| Compound | Symmetry | System | lab value | Method | Remark | Conduction band minimum below the vacuum level [eV] |
|---|---|---|---|---|---|---|
| SmSeO₃Cl | Pnma | (010) face, 3.6 Å slab | - | r2SCAN meta-GGA | - | 5.86 |
| Zn₃Se₂Te | I4̄m2 | (100) face, 4.1 Å slab | - | DFT (PBEsol) | - | 3.33 |
| Cs₂SnCl₄Br₂ | I4/mmm | (100) face, 11.3 Å slab | - | HSEsol | - | 4.19 |
| KLi₂As | R3̄m | (112̄0) face, 11.0 Å slab | - | HSE06 hybrid DFT | - | 2.96 |
| KTe | P6₃/mmc | (112̄0) face, 5.6 Å slab | - | HSE06 hybrid DFT | - | 1.95 |
| β-NaFeO2-type LiInS₂ | - | (100) face, 13.8 Å slab | - | DFT (PBEsol) | - | 4.24 |
| Ga₃Al₂NP₄ | Cm | (010) face, 5.6 Å slab | - | HSE06 hybrid DFT | - | 4.58 |
| In4GaAs3Sb2 | Cm | (010) surface, 6.6 Å film | - | PBEsol+D3(BJ) | - | 4.40 |
| InAl₄As₂Sb₃ | Cm | (010) face, 4.3 Å slab | - | HSE12 | - | 3.38 |
| Ga₃As₂Sb | P31m | (101̄0) face, 18.5 Å slab | - | r2SCAN meta-GGA | - | 4.05 |
| AgCd₂GaS₄ | I4̄2m | (100) face, 8.6 Å slab | - | HSE06 hybrid DFT | - | 4.57 |
| HMnCl₃ | - | Cu on the Mn site in a sheet, 1 in every 6 substituted | - | HSE06 hybrid DFT | not the ground state; doubtful | 5.42 |
| α-Rb2Te | Pnma | (010) surface, 11.0 Å film | Rb2Te (phase not stated): electron affinity = 0.5 eV | HSE12s+SOC | - | 1.46 |
| Cs2TeCl4Br2 | I4/mmm | (101) surface, 12.2 Å film | - | DFT (PBEsol) | - | 3.60 |
| Ca2MgWO6 | P21/c | (010) surface, 11.1 Å film | - | AM05 | - | 2.85 |
| Fr₂ThI₆ | P3̄m1 | (101̄0) face, 21.8 Å slab | - | rev-vdW-DF2 | - | 2.57 |
| Ga₄Se₃S | Cm | two-dimensional crystal, number of layers: 1 | - | r2SCAN+D3(BJ) | doubtful | 3.64 |
| Na2PdCl6 | - | sheet | - | OFR2 | - | 5.80 |
| TlCdSbBr₆ | P312 | (112̄0) face, 7.1 Å slab | - | r2SCAN+rVV10 | - | 3.75 |
| FrAgS | Cmcm | (010) surface, 13.7 Å film | - | DFT (PBEsol) | - | 2.07 |
| Bi₂Te₃ | R3m | two-dimensional crystal, 2-layer | Bi2Te3 (R-3m): electron affinity = 5.2 eV | HSE06+D3 | - | 4.43 |
| MoSi3C4 | Cm | (010) surface, 4.6 Å film | - | HSE06 hybrid DFT | doubtful | 4.55 |
| Cs₂TlSb | Imm2 | (100) face, 11.5 Å slab | - | r2SCAN meta-GGA | - | 1.73 |
| Zn5SeTe4 | I-4m2 | (100) surface, 4.2 Å film | - | DFT (PBEsol) | - | 3.40 |
| HNiOCl | R3m | (010) face, 4.9 Å slab | - | DFT (PBEsol) | - | 5.82 |
| K₂NaRhF₆ | Fm3̄m | (110) face, 11.8 Å slab | - | DFT (PBEsol) | - | 3.39 |
| CdHfF₆ | - | (001) surface slab, ~8 Å thick, outermost F replaced by H | - | HSE12s | - | 3.68 |
| BaSiTe₃ | P1̄ | (001) face, 7.9 Å slab | - | HSE06 hybrid DFT | - | 3.62 |
| CsMgBi | P4/nmm | (100) face, 5.0 Å slab | - | HSE06 hybrid DFT | - | 1.46 |
| KLuO₂ | P6₃/mmc | (112̄0) face, 6.7 Å slab | - | r2SCAN meta-GGA | - | 0.90 |
| RbK₂I₃ | Immm | (100) face, 10.0 Å slab | - | vdW-DF3-opt1 | - | 2.05 |
| TiMoGe₄ | F222 | (110) face, 8.5 Å slab | - | r2SCAN+SOC | - | 4.22 |